tetragonal RhCuAl4 (I422), Ni_Rh, on 1 of 4 sublattice sites | GGA-PBE | electronic density of states near the Fermi level (within about 0.4 eV): 0.395 states/eV per atom